{"compound": "SnZrTl₃Se₄I", "space_group": "P2₁", "method": "HSE06", "calculated E_g [eV]": 1.80}
{"compound": "MoTe2", "space_group": "R-3m", "system": "temperature: 600, bands: hse06, carriers: electrons, doping: 19", "method": "perturbation theory (r2SCAN)", "electronic relative permittivity ε_el provided to AMSET": 15.2}
{"compound": "WVC", "space_group": "P2₁2₁2", "method": "r²SCAN", "heat of formation [eV/atom]": -0.35}
{"compound": "NaMgBr3", "space_group": "Pnma", "system": "(101) surface", "method": "r²SCAN", "surface energy σ [J/m2]": 0.24}
{"compound": "NaSiC₂", "space_group": "F4̄3m", "method": "G0W0@r2SCAN", "lowest direct QP gap from one-shot GW starting from r2SCAN [eV]": 1.99, "direct QP gap minus fundamental QP gap (G_0W_0 from r2SCAN) [eV]": 0.05}
{"compound": "Sn₂Rh₃TiZr₂Li₃Ge", "space_group": "Imm2", "method": "r2SCAN+rVV10", "calculated E_g [eV]": 1.49}
{"compound": "Y3Te2Se2", "space_group": "Cmmm", "method": "r2SCAN+rVV10", "V/N [Å³/atom]": 29.9}
{"compound": "W₃Nb (110)", "space_group": "Immm", "method": "r²SCAN", "surface energy σ [J/m2]": 3.54}